a-InZnO (In:Zn = 1:2), Zn atom (bonded to 4 O; 3.30 Å from the defect) at an O vacancy holding two H (charge +2; as one H on metal and a hydroxyl; the missing O was bonded to 1 In and 3 Zn; nearest metals Zn at 1.9 Å, Zn at 2.0 Å, In at 2.2 Å, Zn at 2.2 Å and Zn at 2.8 Å) / r2SCAN (remark: not checked against measurements; a learned potential made the glass; without the cell's charged background, about 0.2 eV higher per unit of positive charge; with the core hole its sign may differ) / initial-state contribution to the Zn 1s binding energy shift from the average over Zn atoms in the defect-free film: 0.17 eV / initial-state chemical shift of the Zn 1s XPS binding energy from the same atom's defect-free value: 0.14 eV
a-GaZnO (Ga:Zn = 1:1), Zn atom (with a share of the trapped electrons; neighbours O at 1.93, 2.10 and 2.25 Å; nearest metal Ga at 2.35 Å; 5.42 Å from the defect) at interstitial H (charge -1; as a hydroxyl; nearest metals Zn at 2.5 Å, Ga at 2.6 Å, Ga at 2.6 Å, Zn at 2.7 Å and Zn at 2.9 Å) / r2SCAN (remark: not checked against measurements; a learned potential made the glass; metals trap two of the electrons; without the cell's charged background, about 0.2 eV higher per unit of positive charge; with the core hole its sign may differ) / initial-state contribution to the Zn 1s binding energy shift from the average over Zn atoms in the defect-free film: 0.56 eV / initial-state chemical shift of the Zn 1s XPS binding energy from the same atom's defect-free value: 0.46 eV